Calculated properties

Formula & Space group & Case & Theory & Remark & Result \\
\hline
rutile SnO$_2$(110) bearing terminal and bridging OH at 4.7 and 4.7 nm⁻² respectively & - & surface Sn atom (bonded to 5 O, and to O of the adsorbate; 1.9 Å below the adsorbate-free surface's top heavy atom) beside the adsorbed product of the step OH* + H2O2 → OOH* + H2O, adsorption density 0.78 nm⁻² & r2SCAN ΔSCF on r2SCAN+rVV10 geometries & its lab check passed, but had no case like this; its calibration, in a metal, may not carry over; the product may have lower forms & binding energy E$_b$ of the tin 3d5/2 level with respect to the vacuum level of the surface without adsorbates (calibrated to one measured line) 492.10 eV \\
clean Mo(100) + 1.3 F/nm² & - & recoil ejection of F from the surface, 5.767 eV F recoil perpendicular to and away from the surface, outermost site, 2 F–Mo surface bonds, cell area 0.79 nm², 0 K, one run & r2SCAN molecular dynamics & the fragment may still share charge with the slab where its flight was stopped & normal component of the F kinetic energy after 7.25 fs 4.79 eV; normal component of the F kinetic energy after 15.54 fs 3.44 eV; normal component of the F kinetic energy after 23.63 fs 2.55 eV; normal component of the F kinetic energy after 35.03 fs 1.83 eV; normal component of the F kinetic energy after 48.22 fs 1.47 eV \\
vdW stack of 4 MoSe$_2$ layers in AbA-BaB-AcA-CaC registry & - & sites labeled bottom to top, uppercase for anions and lowercase for cations & optB86b-vdW & not checked against measurements; sensitive to the choice of valence shells & binding energy per interface between layers 25.22 meV/Å² \\
hydroxylated monoclinic HfO2(-111), with 2.3 terminal OH and 2.3 bridging OH per nm² & - & N atom (in C6H19N3OTa; bonded to 2 C and Ta; accepting an H bond from O; one of 2 alike) of the adsorbed product of the step O-Ta(NMe2)4* + H2O → O-Ta(NMe2)3(OH)* + HNMe2 (earlier: Ta(NMe2)5 binds at O-H and loses NMe2 as HNMe2), coverage 0.76 per nm² & r2SCAN ΔSCF on r2SCAN+rVV10 geometries & not checked against measurements; the product may have lower forms & N 1s core-level shift referenced to N with 2 C neighbours and one Ta neighbour in Ta(NMe2)5 vapour, averaged over 5 such atoms 0.20 eV; initial-state contribution to the N 1s core-level binding-energy shift relative to N bonded to 2 C and Ta in gaseous Ta(NMe2)5, averaged over 5 such atoms 1.15 eV; final-state (screening) part of the N 1s shift relative to N bonded to 2 C and Ta in gaseous Ta(NMe2)5, a mean over 5 such atoms -0.95 eV \\
Ta-substituted rutile GeO$_2$ (P42/mnm) ([Ta] = 7.5×10²⁰ cm⁻³, 2.08% of Ge sites) & - & regularly spaced neutral dopants, constrained to the pristine r2SCAN cell, no SO coupling & r²SCAN & not checked against measurements & calculated energy gap of the pure host crystal 2.453 eV \\
TiAl3 & I4/mmm & Br migration by the interstitial mechanism, at rest Br takes a site of Al and pushes that atom out, at the highest saddle for diffusion in three dimensions, Br next to 4 Al and 2 Ti, host Al displaced off the lattice sites & r²SCAN & - & energy ħω of the lower of the two Br modes transverse to the diffusion path (frozen lattice) 19 meV; higher vibrational energy ħω of Br perpendicular to the migration path (host atoms fixed) 29 meV \\
Mo2C & Pbcn & interstitial F, under 1 bar each of HF and H2, if no compound forms & PBEsol on rescaled r2SCAN geometries & not checked against measurements & common logarithm of the equilibrium F-to-host atom ratio in solid solution at 100 °C -53.3; common logarithm of the equilibrium F-to-host atom ratio in solid solution at 400 °C -31.6; common logarithm of the equilibrium F-to-host atom ratio in solid solution at 800 °C -21.4 \\
cubic boron nitride & - & boron-site cobalt, charge +1, spin 1/2, about Cs symmetry, nucleus: Co with 4 N at 1.74 to 1.75 Å, part of the defect and with the most spin & DD-PBE0 on HSE06 geometries & transition-metal guests' couplings missed their lab check; the orbital term is left out, and may be large & isotropic hyperfine coupling constant of ⁵⁹Co -72.5 MHz; axial hyperfine interaction constant b for Co-59 (A∥ = a + 2b) -140 MHz \\
amorphous oxide with a metal composition of In:Ga:Zn = 1:2:1 & - & O atom (bonded to 1 Ga and 3 Zn at 1.91 to 2.08 Å), quenched, defect-free, sample ID 5 & HSE06 on r2SCAN geometries & such values missed their lab check; a learned potential made the glass & ¹⁷O quadrupolar coupling constant C_Q 1.40 MHz \\
LaCl3(10-10) & - & reaction La(HCOO)2* + Cl* + HCOOH(g) → La(HCOO)3* + HCl(g) at a top La atom (originally bonded to 8 Cl), 1.96 nm² cell & rev-vdW-DF2//r2SCAN+rVV10 & not checked against measurements & reaction energy of the ligand's uptake 0.00 eV \\
Ni2Si & Pnma & free-standing 1.23 nm thick (100) film, 30 atomic layers, both faces Ni-terminated and cut 0.63 Å above the next Ni layer, 300 K, current along [001] & PBEsol on rescaled r2SCAN geometries & not checked against measurements & ballistic conductance per unit width for a Fermi level shift of -0.2 eV 5.81 G₀/nm; ballistic conductance per unit width for a Fermi level shift of -0.1 eV 5.93 G₀/nm; ballistic conductance per unit width for a Fermi level shift of +0.1 eV 4.42 G₀/nm; ballistic conductance per unit width for a Fermi level shift of +0.2 eV 4.88 G₀/nm \\
gaseous Zr(O)H & - & name: hydridooxozirconium & r2SCAN-D4//ωB97X-D3(BJ) & - & adiabatic electron affinity (EA_a) 1.14 eV \\
ferroelectric t-PbTiO$_3$(001) (space group P4mm) between O-terminated IrO$_2$(110) electrodes in short circuit & - & 11 cation planes thick, ending in PbO, rutile IrO2 strained to fit the film, single domain, at the interface that the polarization points away from & r2SCAN+rVV10 & not checked against measurements; an electrode reconstructed; an interface reacted & areal number density of film Pb to electrode Ir contacts 2.7 per nm²; min. contact length (film Pb to electrode Ir) 3.36 Å; mean contact distance between the film's lead and the electrode's iridium atoms 3.38 Å \\
gaseous Co(acac)(C2H4) & - & name: (acetylacetonato)(ethylene)cobalt & binary-encounter-Bethe (BEB) theory on G0W0 levels//ωB97X-D3(BJ) & not checked against measurements & σ$_{max}$ (total electron-impact ionization) 25.7 Å²; E(σ$_{max}$) for electron-impact ionization 84 eV \\
amorphous oxide of Ga and Zn in the atomic ratio 1:1 & - & O atom (bonded to 2 Ga and 1 Zn; to 2 Ga and 2 Zn without the defect; 2.79 Å from the defect) at an O vacancy holding one H (charge -1; as H on metal; the missing O was bonded to 1 Ga and 2 Zn; nearest metals Ga at 1.7 Å, Zn at 2.0 Å, Zn at 2.3 Å, Zn at 2.8 Å and Ga at 3.6 Å) & r²SCAN & not checked against measurements; a learned potential made the glass; it may ionize in a larger cell; metals trap two of the electrons; without the cell's charged background, about 0.2 eV higher per unit of positive charge; with the core hole its sign may differ & O 1s binding energy shift without final-state effects, relative to the O average in the defect-free film 0.17 eV; ΔE$_B$(O 1s, initial state) with respect to the same site in the defect-free cell -0.35 eV \\
dimerized Ge(100) (2×1) fully covered by OH/H pairs, one per dimer, with the OH groups in line along one side of the row & - & adsorbed product of the step O-H* + GaMe3 → O-GaMe2* + CH4, adsorption density 0.78 nm⁻² & r2SCAN on r2SCAN+rVV10 geometries & the product may have lower forms & ΔE$_{vac}$ (adsorbate-covered minus adsorbate-free surface) -0.03 eV \\
Na/Sc co-substituted wurtzite ZnO with cation-site fractions of 8.33% Na and 8.33% Sc & - & σ = 0, monodomain, single SQS configuration, Zn$_{40}$Na$_4$Sc$_4$O$_{48}$ & LDA & the same calculation in r2SCAN+rVV10 missed its lab check & 33 component of the piezoelectric strain tensor d 18.3 pm/V; 31 component of the piezoelectric strain tensor d -8.2 pm/V; 15 component of the piezoelectric strain tensor d -13.0 pm/V; thin-film piezoelectric coefficient d33,f along c, substrate-clamped 8.08 pm/V \\
Ir-segregated Mo(001)/TiN(001) coincidence interface & - & area per solute 0.79 nm², supercell with 8:9 surface cells, rotation angle 45°, in-plane strains in TiN of -0.7% and -0.7% & r²SCAN & not checked against measurements; an idealized interface, with no sites tried inside the TiN; may not be fully relaxed & free-surface segregation energy of a solute from a substitutional site in bulk Mo to the Mo fracture surface (negative if bound) -1.27 eV \\
HfO2 on Si(001) & - & O atom (bonded to 1 H at 0.97 Å, 1 Si at 1.76 Å and 1 Hf at 2.22 Å; bonded to the added H; 0.8 Å into the amorphous HfO2 from the interface) at an O vacancy with added H (charge +3; 0.5 Å into the amorphous HfO2 from the interface) in a stack & HSE & one small model of the interface; includes a wider rearrangement of the stack; atoms move off their sites; the passivant doesn't stay bonded at the defect & ground-state IAO charge of O -0.76 e \\
(100) surface of HfF$_4$ with one extra HfF$_4$ unit & - & reaction HfBr4* → HfBr4(g) at the added Hf atom (originally bonded to 6 F), in-plane supercell area: 1.52 nm2 & HSE06-D3(BJ)//r2SCAN+rVV10 & not checked against measurements; a state may be metastable & E$_{des}$ of the etch product 1.40 eV \\
amorphous phase of Ni$_{36}$Al$_{54}$O$_{10}$ & - & from a melt-quench simulation & GGA-PBEsol & its elements have begun to separate, so it may depend on the cell's size; a learned potential made the glass & minimum O–O interatomic distance 2.42 Å; smallest distance between oxygen and nickel atoms 2.50 Å; smallest distance between oxygen and aluminum atoms 1.74 Å; minimum Ni–Ni interatomic distance 2.25 Å; smallest distance between nickel and aluminum atoms 2.25 Å; minimum Al–Al interatomic distance 2.49 Å \\
gaseous Ti(OiPr)2 & - & name: diisopropoxotitanium & G0W0@ωB97X-D3(BJ)//ωB97X-D3(BJ) & not checked against measurements & E$_B$ of occupied level 1 (numbered from the HOMO, degenerate levels grouped) 6.5 eV; E$_B$ of occupied level 2 (numbered from the HOMO, degenerate levels grouped) 7.7 eV; E$_B$ of occupied level 3 (numbered from the HOMO, degenerate levels grouped) 9.9 eV; E$_B$ of occupied level 4 (numbered from the HOMO, degenerate levels grouped) 10.4 eV; E$_B$ of occupied level 5 (numbered from the HOMO, degenerate levels grouped) 12.7 eV; E$_B$ of occupied level 6 (numbered from the HOMO, degenerate levels grouped) 12.8 eV \\
reaction Ni(tmeda)(C2H4)Cl* → Ni(tmeda)Cl* + C2H4* on Ni(111) & - & tmeda: tetramethylethylenediamine & rev-vdW-DF2 & this method puts whole depositions too far uphill & Δ$_r$E for separately adsorbed species -0.67 eV \\
monoclinic zirconia & P2$_1$/c & oxygen-site sulfur, charge -1, spin 1/2, on the O site with 3 Zr at a mean 2.09 Å, about C1 symmetry, nucleus: O with 4 Zr at 2.14 to 2.23 Å, 2.17 Å from the atom with the most spin & HSE & - & oxygen-17 hyperfine interaction tensor eigenvalue closest to zero -3.19 MHz; principal component of A(¹⁷O) with the second-largest magnitude 3.67 MHz; ¹⁷O A-tensor eigenvalue of largest magnitude 5.09 MHz; core spin-polarisation contribution to A$_{iso}$(¹⁷O) 0.35 MHz \\
amorphous oxide with a metal composition of In:Ga:Zn = 2:3:1 & - & O atom (neighbours Ga at 1.89 Å (which has 4 O), Zn at 2.02 Å (4 O), Zn at 2.04 Å (4 O), In at 2.13 Å (5 O); 2.64 Å from the defect) at an O vacancy (charge +2; the missing O was bonded to 2 In and 2 Ga; nearest metals Ga at 2.2 Å, In at 2.4 Å, In at 2.5 Å, Ga at 3.0 Å and Ga at 3.3 Å), convolved with a 1 eV broadening function, energies calibrated on the observed peak of ZnO & r2SCAN with half a core hole & not checked against measurements; a learned potential made the glass & O K-edge absorption cross section at the 1st of 2 peaks 1.44 Mb; cross section at the 2nd of 2 maxima in the O K-edge NEXAFS 0.46 Mb \\
amorphous In-Zn oxide (In:Zn = 1:5) & - & Zn atom (bonded to 4 O; 2.57 Å from the defect) at interstitial H (charge +1; as a hydroxyl; nearest metals Zn at 2.4 Å, Zn at 2.4 Å, Zn at 2.6 Å, Zn at 2.6 Å and In at 2.7 Å) & r²SCAN & such values missed their lab check; a learned potential made the glass & ⁶⁷Zn quadrupole coupling constant (C_Q) -9.5 MHz; asymmetry η$_Q$ of the quadrupole coupling tensor 0.64 \\
V_O–H complex near the Al$_2$O$_3$/Al$_{0.25}$Ga$_{0.75}$N(0001) interface & - & Al$_{0.25}$Ga$_{0.75}$N(0001)/a-Al$_2$O$_3$, Ga face, interface 1, distance 0.8 Å into a-Al$_2$O$_3$ & HSE & one site in one model; the passivant doesn't stay bonded at the defect & net spin magnetic moment in charge state +3 0.00 Bohr magnetons; shortest bond distance from the H atom, to a neighbouring O, charge state +3 0.967 Å; IAO charge of the H atom, charge state +3 0.40 e \\
interstitial H in amorphous Sn-Zn oxide (Sn:Zn = 1:1) & - & mean over 5 sites with 2 Sn around the hydroxyl's O & HSE & a learned potential made the glass; not checked against measurements & minimum one-hop energy barrier, proton to another O atom, q = +1 0.65 eV \\
Ru(CH3)Cp(CO)2 adsorbed on Ru(0001) precovered with 7.5 NH per nm² & - & periodic surface cell of 1.59 square nanometres & RPBE//rev-vdW-DF2 & the same calculation in rev-vdW-DF2 missed its lab check on clean surfaces; it may split as it lands; the layer has a lower arrangement that the search missed & adsorption energy penalty vs. the clean surface (positive = weaker binding) 1.10 eV \\
pristine β-Si$_3$N$_4$(0001) & - & Cl atom (bonded to Cl, and to Si of the surface) of intact adsorbed Cl2, adsorption density 0.67 nm⁻² & HSE06 ΔSCF on r2SCAN+rVV10 geometries & its lab check passed, but had no case like this; the surface is metastable, as it has a lower form; at best metastable, as a reacted form is lower; less sure, as electrons probably drifted into a level that the hole pulls down & binding energy E$_b$ of the chlorine 2p3/2 level with respect to the vacuum level of the surface without adsorbates (calibrated to one measured line) 206.84 eV \\
Ir(100) bearing an EtCp adlayer & - & periodic surface cell of 1.19 square nanometres & rev-vdW-DF2 & a forced packing, past saturation & WF at 4.2 per nm² 3.71 eV; q$_{Bader}$ per adsorbate (average, 4.2 nm⁻²) -0.27 e \\
the aqueous cleavage of the Ge-Ge bond of GeH2(GeH3)-GeH3 (a cluster model of germanium) by water & - & 2 further explicit waters, in pure water, direct path with no adduct & PBE0-D3(BJ)/SMD//B3LYP-D4 & this method missed its lab check & Gibbs energy change ΔG for forming the prereaction complex from the separated reactants at 25 °C 18.8 kJ mol⁻¹; G$_{TS1}$ − ΣG(isolated reactants) at 25 °C (forming Ge–O and breaking Ge–Ge with H transfer) 174.6 kJ mol⁻¹; relative free energy of the post-cleavage intermediate carrying a new group on its center (25 °C, sum of isolated reactants set to zero) 163.8 kJ mol⁻¹; Gibbs energy ΔG of the post-reactive complex relative to the reactants at infinite separation (25 °C) 49.7 kJ mol⁻¹ \\